Task: estimate the DFT (PBE) result for orthorhombic CdO3Zn2 (Imm2) (+1.5% biaxial strain in (100), no Poisson relaxation).
Answer: nearest-neighbor distance averaged over all atoms 2.058 angstrom, min. Zn–1NN distance 2.017 angstrom and maximum distance from Zn to its first-shell neighbors 2.037 angstrom

Q: What does DFT (PBE) give for trigonal AsGaInP (P3m1) (+5.4% shear deformation between [1-100] and [11-20])?
A: The nearest-neighbor distance averaged over all atoms is 2.494 angstrom, the min. P–1NN distance is 2.452 angstrom and the maximum distance from P to its first-shell neighbors is 2.583 angstrom.

Q: What does PBE+D3(BJ) give for trigonal HfS4Sn (P-3m1) (with the lattice vectors of HfSnSe4)?
A: The nearest-neighbor distance averaged over all atoms is 2.600 angstrom and the ⟨dNN⟩ (S site, 3-fold coordination) is 2.600 angstrom.

Q: What does DFT-LDA give for a sheet of NbTe2?
A: The nearest-neighbor distance averaged over all atoms is 2.766 angstrom, the thickness between the outermost atoms is 3.711 angstrom, the unit-cell parameter a is 3.553 angstrom and the ⟨dNN⟩ (Nb site, 6-fold coordination) is 2.766 angstrom.

Task: estimate the DFT (PBE) result for AlAsO4 (I-4) (on the lattice of AlPO4).
Answer: nearest-neighbor distance averaged over all atoms 1.715 angstrom and ⟨dNN⟩ (As site, 4-fold coordination) 1.705 angstrom

Q: What does DFT (PBEsol) give for monoclinic ordered GaP0.4As0.6 (Cm) (+4.5% axial strain along [100] at fixed cross-section)?
A: The nearest-neighbor distance averaged over all atoms is 2.419 angstrom, the min. P–1NN distance is 2.386 angstrom and the maximum distance from P to its first-shell neighbors is 2.446 angstrom.

Task: estimate the DFT (PBEsol) result for A-type lutetium(III) oxide (P-3m1) (with the lattice vectors of Y2O3).
Answer: nearest-neighbor distance averaged over all atoms 2.255 angstrom and ⟨dNN⟩ (Lu site, 7-fold coordination) 2.355 angstrom

Q: What does DFT (PBE) give for hexagonal ZrN (zirconium mononitride) (P63/mmc) (+2.25% biaxial strain in (10-10), no Poisson relaxation)?
A: The nearest-neighbor distance averaged over all atoms is 2.311 angstrom, the min. N–1NN distance is 2.311 angstrom and the maximum distance from N to its first-shell neighbors is 2.346 angstrom.

Task: estimate the DFT (PBEsol) result for trigonal CrN3NbTi (P-3m1) (+3.6% axial strain along [0001] at fixed cross-section).
Answer: nearest-neighbor distance averaged over all atoms 2.119 angstrom, min. N–1NN distance 2.075 angstrom and maximum distance from N to its first-shell neighbors 2.204 angstrom

Task: estimate the r2SCAN meta-GGA result for an atomically thin sheet of ordered Hf0.5Zr0.5S2 (strained +1.5% along both in-plane axes).
Answer: nearest-neighbor distance averaged over all atoms 2.560 angstrom, thickness between the outermost atoms 2.838 angstrom, min. Zr–1NN distance 2.577 angstrom and maximum distance from Zr to its first-shell neighbors 2.586 angstrom

Task: estimate the DFT (PBE) result for an atomically thin sheet of Br4CoNi (strained +1.5% along both in-plane axes).
Answer: nearest-neighbor distance averaged over all atoms 2.578 angstrom, thickness between the outermost atoms 2.792 angstrom, min. Co–1NN distance 2.600 angstrom and maximum distance from Co to its first-shell neighbors 2.612 angstrom

Task: estimate the PBE+D3(BJ) result for monoclinic HfPtSe4 (P2/m) (+3% biaxial strain in (100), no Poisson relaxation).
Answer: nearest-neighbor distance averaged over all atoms 2.590 angstrom, min. Hf–1NN distance 2.679 angstrom and maximum distance from Hf to its first-shell neighbors 2.699 angstrom